| Formula | Symmetry | Case | Method | Remark | Surface energy γ [J/m²] |
|---|---|---|---|---|---|
| CrB-type YGe | Cmcm | (101) surface plane | r2SCAN meta-GGA | - | 1.03 |
| Ag2ZnSnTe4 | I-4 | (213) surface | r2SCAN meta-GGA | may be polar | 0.36 |
| ScZr3N4 | R-3m | (01-18) surface | r2SCAN meta-GGA | - | 1.56 |
| MgFeCo | Imma | (013) surface | r2SCAN meta-GGA | - | 1.75 |
| SnCs$_{2}$Ge$_{3}$O$_{9}$ | P6$_{3}$/m | (10$\bar{1}$0) surface plane | r2SCAN meta-GGA | - | 0.97 |
| GaLa$_{4}$Si$_{3}$ | Pmm2 | (001) surface plane | r2SCAN meta-GGA | - | 0.66 |
| WCl$_{4}$ | C2/m | (20$\bar{3}$) surface plane | r²SCAN+rVV10 | - | 0.16 |
| Al$_{7}$GaO$_{12}$ | R$\bar{3}$ | (12$\bar{3}$2) surface plane | r2SCAN meta-GGA | - | 1.90 |
| PbTe$_{2}$ | I4/mcm | (213) surface plane | r2SCAN meta-GGA | - | 0.22 |
| V$_{4}$Sr$_{4}$O$_{11}$ | C2/m | (010) surface plane | r2SCAN meta-GGA | - | 1.04 |
| (10-10) TlSc4N3 surface | P63/mmc, #194 | - | r2SCAN meta-GGA | - | 1.45 |
| Cr$_{5}$Se$_{6}$S$_{2}$ | P$\bar{3}$m1 | (0001) surface plane | r2SCAN meta-GGA | - | 0.53 |
| Dy$_{2}$Se$_{2}$S | Immm | (011) surface plane | r²SCAN+rVV10 | - | 0.55 |
| YLi$_{5}$S$_{4}$ | Immm | (015) surface plane | r2SCAN meta-GGA | - | 0.45 |
| TlBiP2Se6 | P21/c | (001) surface | r²SCAN+rVV10 | - | 0.26 |
| TiTcSn4 | I4/mcm | (102) surface | r2SCAN meta-GGA | - | 0.97 |
| Ni$_{4}$Ge$_{3}$Si | P2$_{1}$/m | (10$\bar{2}$) surface plane, no spin | r2SCAN meta-GGA | - | 1.56 |
| Rh$_{3}$Sc$_{2}$Ge$_{5}$ | C2/c | (20$\bar{1}$) surface plane | r2SCAN meta-GGA | - | 1.05 |
| SnSiTe$_{2}$ | Pm | (111) surface plane | r²SCAN+rVV10 | - | 0.34 |
| Al$_{2}$Cu$_{3}$Pd$_{4}$ | I4/mmm | (110) surface plane | r2SCAN meta-GGA | - | 1.48 |
| Fe$_{6}$TcSi | Cmmm | (110) surface plane | r2SCAN meta-GGA | - | 2.33 |
| Ca3In2O6 | Pmc21 | (001) surface | r2SCAN meta-GGA | - | 1.33 |
| VW2Mo2 | C2/m | (111) surface | r2SCAN meta-GGA | - | 3.24 |
| delafossite ScCuO$_{2}$ | R$\bar{3}$m | (01$\bar{1}$2) surface plane | r2SCAN meta-GGA | - | 0.86 |
| InNi$_{2}$PbO$_{6}$ | R3 | (01$\bar{1}$2) surface plane | r2SCAN meta-GGA | - | 1.16 |
| Hf3SnO8 | P1 | (-111) surface | r2SCAN meta-GGA | - | 1.35 |
| InPd$_{2}$Y | P6$_{3}$/mmc | (20$\bar{2}$3) surface plane | r2SCAN meta-GGA | - | 1.29 |
| CuPdSbS3 | P212121 | (001) surface | r²SCAN+rVV10 | - | 0.46 |
| Sn$_{7}$Mn$_{5}$ | I4mm | (321) surface plane | r2SCAN meta-GGA | - | 0.76 |
| Mn$_{2}$WB$_{4}$ | Immm | (114) surface plane | r2SCAN meta-GGA | - | 2.16 |
| Mo$_{7}$Ti | Im$\bar{3}$m | (110) surface plane | r2SCAN meta-GGA | - | 2.95 |
| Ga$_{4}$SbP$_{3}$ | P$\bar{4}$3m | (331) surface plane | r2SCAN meta-GGA | - | 0.88 |